DFT results

## Zr$_8$SeS$_3$ in Imm2
GFN1-xTB (tight binding) results
remark: doubtful: it includes the strain energy of another functional's geometry
formation energy referenced to the P63/mmc phases of Zr$_2$S and Zr$_2$Se: -7.920 meV per atom

## Zr$_8$Se$_3$S in Imm2
GFN1-xTB (tight binding) results
remark: doubtful: it includes the strain energy of another functional's geometry
formation energy referenced to the P63/mmc phases of Zr$_2$S and Zr$_2$Se: -8.286 meV per atom